{"compound": "pristine Cu(111)", "system": "reaction Ru(tmm)(CO)3 → Ru(tmm)(CO)2* + CO* (Ru(tmm)(CO)3 = tricarbonyl(trimethylenemethane)ruthenium) at a full inhibitor layer of ethanol (bound by EtOH → C2H5O* + ½ H2; 4.7 per nm²), less one molecule per cell,, 1.48 nm² cell", "method": "r2SCAN+rVV10", "remark": "not checked against measurements; the inhibitors move aside, over an unknown barrier; the top may be a constrained point on the way into the layer", "ETS − E(separated reactants) [eV]": 0.31, "ETS(inhibited) − ETS(uninhibited), each at its best site [eV]": 1.07}
{"compound": "amorphous SiO2 with 4.1 OH per 100 Å² of surface", "system": "reaction [C2H5O]* + MoO2Cl2 → Cl* + [C2H5O]MoO2Cl at a full inhibitor layer of ethanol (bound by EtOH + OH* → C2H5O* + H2O; 3.4 per nm²), less one molecule per cell,, 1.45 nm² cell", "method": "r2SCAN+rVV10", "remark": "not checked against measurements; one patch of a glass that a learned potential made; the slab has a lower form", "ETS − E(separated reactants) [eV]": 0.49, "reaction barrier from the adsorbed state [eV]": 1.21, "adsorbed-product state energy with respect to the isolated reactants [eV]": 0.02, "reaction energy between isolated reactants and isolated products [eV]": 0.46}
{"compound": "pristine Ru(0001)", "system": "reaction Hf(NEtMe)4 → Hf(NEtMe)3* + NEtMe* (Hf(NEtMe)4 = tetrakis(ethylmethylamido)hafnium) at a full inhibitor layer of (dimethylamino)trimethylsilane (bound by SiMe3(NMe2) → SiC5H14N* + ½ H2; 1.9 per nm²), 1.57 nm² cell", "method": "r2SCAN+rVV10", "remark": "not checked against measurements; from a constrained structure, not a true saddle; the inhibitors move aside, over an unknown barrier", "ETS − E(separated reactants) [eV]": 1.74, "reaction barrier from the adsorbed state [eV]": 2.45, "ETS(inhibited) − ETS(uninhibited), each at its best site [eV]": 4.83}
{"compound": "bare Mo(110)", "system": "reaction MoO2Cl2 → MoO2Cl* + Cl* at a full inhibitor layer of 1-hexyne (bound by BuCCH → C6H9* + ½ H2; 5.9 per nm²), less one molecule per cell,, 1.54 nm² cell", "method": "rev-vdW-DF2//r2SCAN+rVV10", "remark": "not checked against measurements; from a constrained structure, not a true saddle; the top may be a constrained point on the way into the layer", "ETS − E(separated reactants) [eV]": 0.09}
{"compound": "pristine W(110)", "system": "reaction [C2H3O2]* + HfCp2Me2 → Me* + [C2H3O2]Hf(C5H5)2Me* (HfCp2Me2 = bis(cyclopentadienyl)dimethylhafnium) at a full inhibitor layer of acetic acid (bound by AcOH → C2H3O2* + ½ H2; 7.4 per nm²), less one molecule per cell,, 1.48 nm² cell", "method": "optB88-vdW//r2SCAN+rVV10", "remark": "not checked against measurements; from a constrained structure, not a true saddle", "ETS − E(separated reactants) [eV]": 3.45, "reaction barrier from the adsorbed state [eV]": 4.06}
{"compound": "amorphous Al2O3 with 7.2 OH per 100 Å² of surface", "system": "reaction BuCCH → C6H9* + H* (by C-H scission; BuCCH = 1-hexyne), 1.11 nm² cell", "method": "HSE06-D3(BJ)//r2SCAN+rVV10", "remark": "r2SCAN+rVV10 missed its lab check on barriers; a lower path may exist; one patch of a glass that a learned potential made; the slab has a lower form", "ETS − E(separated reactants) [eV]": 0.45}
{"compound": "clean (001) surface of C54-type TiSi2", "system": "reaction Hf(NMe2)4 → Hf(NMe2)3* + NMe2* (Hf(NMe2)4 = tetrakis(dimethylamido)hafnium) at a full inhibitor layer of pyridine (bound by pyridine → C5H4N* + H*; 3.8 per nm²), less one molecule per cell,, 1.57 nm² cell", "method": "optB88-vdW//r2SCAN+rVV10", "remark": "not checked against measurements; an unconfirmed saddle; the inhibitors move aside, over an unknown barrier; the slab has a lower form", "ETS − E(separated reactants) [eV]": 1.89, "reaction barrier from the adsorbed state [eV]": 3.06, "ETS(inhibited) − ETS(uninhibited), each at its best site [eV]": 4.59}
{"compound": "clean TiN(100)", "system": "reaction RuCp2 → C10H9Ru* + H* (by C-H scission, with the H going to the surface's N; RuCp2 = bis(cyclopentadienyl)ruthenium) at a full inhibitor layer of butanethiol (bound by BuSH → C4H9S* + ½ H2; 5.6 per nm²), less one molecule per cell,, 1.78 nm² cell", "method": "rev-vdW-DF2//r2SCAN+rVV10", "remark": "not checked against measurements; a higher saddle may lie on the way; an unconfirmed saddle; other bonds change too; the reference layer relaxed to a lower form", "ETS − E(separated reactants) [eV]": 3.46, "reaction barrier from the adsorbed state [eV]": 3.93, "ETS(inhibited) − ETS(uninhibited), each at its best site [eV]": 3.04}
{"compound": "a-SiC:H with 42 at.% H (modeled as Si40C44H60)", "system": "reaction Si-Si + NH3 → Si-NH2 + H-Si of one molecule with one Si-Si bond, at one 2.39 Å bond picked for a low product, with the attacked Si bonded to 1 H, 2 C and 1 Si, and the leaving Si to 2 C and 2 Si at angles of 95°, 115° and 130° to the bond", "method": "rev-vdW-DF2 on r2SCAN+rVV10 geometries", "remark": "barely checked against measurements; the glass is a bond-switching model; other bonds change too; probably about 0.2 eV too low, to judge by coupled cluster on molecules", "energy of the activated complex relative to the free gas and the bare glass [eV]": 3.25, "Ea (from the molecule's lowest state next to the bond) [eV]": 3.27}
{"compound": "a-BN (sp²)", "system": "reaction B-N + NH3 → B-NH2 + H-N of one molecule with one B-N bond, at one 1.47 Å bond picked as typical, with the attacked B bonded to 3 N, and the leaving N to 3 B at angles of 110° and 122° to the bond", "method": "r2SCAN+rVV10", "remark": "barely checked against measurements; the glass is a bond-switching model; probably about 0.2 eV too low, to judge by coupled cluster on molecules; the attacked bond doesn't fully break", "energy of the activated complex relative to the free gas and the bare glass [eV]": 1.39}
{"compound": "4H-SiC(0001) slab with every top-layer silicon atom terminated by one hydrogen atom", "system": "reaction Si-H* + MoOCl4 → Si-MoOCl3* + HCl, 0.98 nm² cell", "method": "r2SCAN+rVV10", "remark": "this method missed its lab check on barriers; a lower path may exist; a spin crossing wasn't calculated; on the hexagonally stacked one of this polytype's two terraces", "ETS − E(separated reactants) [eV]": 2.23}
{"compound": "amorphous Si3N4 with 4.3 NH2 and 4.3 NH per nm²", "system": "reaction [C2H3O2]* + Hf(NEtMe)4 → NEtMe* + [C2H3O2]Hf(NEtMe)3 (Hf(NEtMe)4 = tetrakis(ethylmethylamido)hafnium) at a full inhibitor layer of acetic acid (bound by AcOH + NH2* → C2H3O2* + NH3; 4.3 per nm²), 1.16 nm² cell", "method": "ωB97M-V//r2SCAN+rVV10", "remark": "not checked against measurements; from a constrained structure, not a true saddle; its edge-sharing tetrahedra may be unusually reactive; one patch of a glass that a learned potential made; the slab has a lower form", "ETS − E(separated reactants) [eV]": 1.27}
{"compound": "amorphous Si2N2O with 1.7 NH2, 3.4 OH and 3.4 NH per nm²", "system": "reaction MoF6 → MoF5* + F* (opening one of the surface's Si-N bonds), 1.18 nm² cell", "method": "optB88-vdW//r2SCAN+rVV10", "remark": "r2SCAN+rVV10 missed its lab check on barriers; a higher saddle may lie on the way; its edge-sharing tetrahedra may be unusually reactive; one patch of a glass that a learned potential made; the slab has a lower form", "ETS − E(separated reactants) [eV]": 0.33}
{"compound": "amorphous TiO2 with 4.1 OH per nm²", "system": "reaction O-H* + Hf(NMe2)4 → O-Hf(NMe2)3* + HNMe2 (Hf(NMe2)4 = tetrakis(dimethylamido)hafnium) at a full inhibitor layer of butylphosphonic acid (bound by BuPO3H2 + OH* → PC4H10O3* + H2O; 3.4 per nm²), 1.46 nm² cell", "method": "rev-vdW-DF2//r2SCAN+rVV10", "remark": "not checked against measurements; from a constrained structure, not a true saddle; one patch of a glass that a learned potential made", "ETS − E(separated reactants) [eV]": 5.39, "reaction barrier from the adsorbed state [eV]": 6.28, "ETS(inhibited) − ETS(uninhibited), each at its best site [eV]": 7.15}
{"compound": "P-doped silica glass (PSG, atomic P/Si = 1/8, Si32P4O74 supercell)", "system": "reaction Si-O + HF → Si-F + H-O of one molecule with one Si-O bond, at one 1.62 Å bond picked for a low transition state, with the attacked Si bonded to 4 O, and the leaving O to 2 Si at an angle of 132° to the bond", "method": "r2SCAN on r2SCAN+rVV10 geometries", "remark": "barely checked against measurements; the glass is a bond-switching model; probably about 0.2 eV too low, to judge by coupled cluster on molecules", "energy of the activated complex relative to the free gas and the bare glass [eV]": 0.59, "Ea (from the molecule's lowest state next to the bond) [eV]": 1.09}
{"compound": "hydrogenated amorphous SiCN with 39 atomic percent hydrogen (simulated as Si36N22C28H54)", "system": "reaction Si-N + NH3 → Si-NH2 + H-N of one molecule with one Si-N bond, at one 1.79 Å bond picked for a low product, with the attacked Si bonded to 4 N, and the leaving N to 3 Si at angles of 112° and 127° to the bond", "method": "rev-vdW-DF2 on r2SCAN+rVV10 geometries", "remark": "barely checked against measurements; the glass is a bond-switching model; probably about 0.2 eV too low, to judge by coupled cluster on molecules", "energy of the activated complex relative to the free gas and the bare glass [eV]": 3.06, "Ea (from the molecule's lowest state next to the bond) [eV]": 3.44}
{"compound": "amorphous HfO2 with 6.7 OH per 100 Å² of surface", "system": "reaction [C2H5S]* + HfCl4 → Cl* + [C2H5S]HfCl3 at a full inhibitor layer of ethanethiol (bound by EtSH + OH* → C2H5S* + H2O; 3.3 per nm²), 1.19 nm² cell", "method": "HSE06-D3(BJ)//r2SCAN+rVV10", "remark": "not checked against measurements; from a constrained structure, not a true saddle; one patch of a glass that a learned potential made; the constraint may raise the top; the products lie above the transition state", "ETS − E(separated reactants) [eV]": -0.75}
{"compound": "hydroxylated monoclinic ZrO2(-111), with 4.5 bridging OH per nm²", "system": "reaction Hf(NMe2)4 → Hf(NMe2)3* + NMe2* (Hf(NMe2)4 = tetrakis(dimethylamido)hafnium), 1.33 nm² cell", "method": "HSE06-D3(BJ)//r2SCAN+rVV10", "remark": "r2SCAN+rVV10 missed its lab check on barriers", "ETS − E(separated reactants) [eV]": -1.86}
{"compound": "bare α-MoO3(010)", "system": "ligand transfer O* + BBr3 → O-BBr2* + Br*, which hands Br to a top Mo atom (originally bonded to 6 O), 1.29 nm² cell", "method": "rev-vdW-DF2//r2SCAN+rVV10", "remark": "not checked against measurements; a higher saddle may lie on the way; the saddle covers only a later part of the step; the slab may be too thin", "transition-state energy vs. reactants at infinite separation [eV]": 0.21}
{"compound": "As2Se3 in the amorphous state", "system": "reaction As-Se + H2O → As-OH + H-Se of one molecule with one As-Se bond, mean over 3 typical bonds", "method": "r2SCAN+rVV10", "remark": "barely checked against measurements; a learned potential made the glass; probably about 0.2 eV too low, to judge by coupled cluster on molecules; at some sites the attacked bond doesn't fully break", "energy of the activated complex relative to the free gas and the bare glass [eV]": 1.24, "Ea (from the molecule's lowest state next to the bond) [eV]": 1.50}
{"compound": "a-Si:H with 10 at.% H (H12Si108 model)", "system": "reaction Si-Si + H2 → Si-H + H-Si of one molecule with one Si-Si bond, at one 2.34 Å bond picked for a low transition state, with the attacked Si bonded to 4 Si, and the leaving Si to 4 Si at angles of 93°, 104° and 139° to the bond", "method": "r2SCAN on r2SCAN+rVV10 geometries", "remark": "barely checked against measurements; a learned potential made the glass; other bonds change too; some cells of the glass have a lower form; probably about 0.2 eV too low, to judge by coupled cluster on molecules; the highest of 3 saddles", "energy of the activated complex relative to the free gas and the bare glass [eV]": 0.94}
{"compound": "OH-covered wurtzite CoO(0001) (5.7 bridging OH/nm²) as a model for the native oxide on Co", "system": "reaction MoCl5 → MoCl4* + Cl* at a full inhibitor layer of aniline (bound by aniline + OH* → C6H6N* + H2O; 3.6 per nm²), 1.40 nm² cell", "method": "r2SCAN+rVV10", "remark": "not checked against measurements; its electronic state is in doubt; the top may be a constrained point on the way into the layer", "ETS − E(separated reactants) [eV]": -1.36, "ETS(inhibited) − ETS(uninhibited), each at its best site [eV]": 2.72}
{"compound": "disordered RuO2 on Ru(0001) with an OH density of 3.8 nm⁻² (ruthenium native-oxide model)", "system": "reaction MoCl5 → MoCl4* + Cl* at a full inhibitor layer of (dimethylamino)trimethylsilane (bound by SiMe3(NMe2) + H* → SiC3H9* + C2H7N; 2.5 per nm²), less one molecule per cell,, 1.57 nm² cell", "method": "rev-vdW-DF2//r2SCAN+rVV10", "remark": "not checked against measurements; its electronic state is in doubt; one patch of a glass that a learned potential made", "ETS − E(separated reactants) [eV]": -1.30, "reaction barrier from the adsorbed state [eV]": 0.24, "ETS(inhibited) − ETS(uninhibited), each at its best site [eV]": 0.45, "adsorbed-product state energy with respect to the isolated reactants [eV]": -1.27}
{"compound": "Cu2O(100) with 5.6 bridging OH per nm² (a model of copper's native oxide)", "system": "reaction HfCl4 → HfCl3* + Cl* at a full inhibitor layer of (dimethylamino)trimethylsilane (bound by SiMe3(NMe2) + H* → SiC3H9* + C2H7N; 2.8 per nm²), 1.43 nm² cell", "method": "r2SCAN+rVV10", "remark": "not checked against measurements", "ETS − E(separated reactants) [eV]": 0.52, "reaction barrier from the adsorbed state [eV]": 0.87, "ETS(inhibited) − ETS(uninhibited), each at its best site [eV]": 1.75}